YAlO3 (Pnma): theory against experiment

Formation energy
- calculated, a learned potential, on a structure that the potential relaxed and DFT didn't, by a learned potential, on a structure that it relaxed and DFT didn't: -3.663 eV/atom
- measured: -1813.4 kJ/mol, or -3.7589 eV/atom (formation enthalpy, perovskite, 298 K)

Lattice thermal conductivity at 300 K
- calculated, Boltzmann equation in PET-MAD, on a structure that the potential relaxed and DFT didn't, by the Boltzmann equation in a learned potential: 9.64 W/(m K)
- measured: 11 W/(m K) (thermal conductivity, orthorhombic)